First-principles data

## GeLiOsV (#216)
MS-PBEl results
hole mass (harmonic mean over directions): 0.530 m_e

## As2LaZn2 (#164)
PBEsol results
lowest optical phonon at the zone centre (negative if imaginary): 75.81 cm⁻¹
resistivity from phonons at 300 K (in the basal plane): 30.66 μΩ cm
resistivity from phonons at 300 K (along c): 243.3 μΩ cm
electron-phonon coupling constant λ: 0.494
electrons' mean free path at 300 K: 4.463 nm

## HfTi3Ga2N2 (P3m1)
PBEsol results
bulk modulus: 169 GPa

## CaLaRu2Sn2 (P4mm), +4.5% biaxial strain in the (001) plane, other dimensions held
r2SCAN results
remark: without LO-TO splitting
top optical phonon: 181 cm⁻¹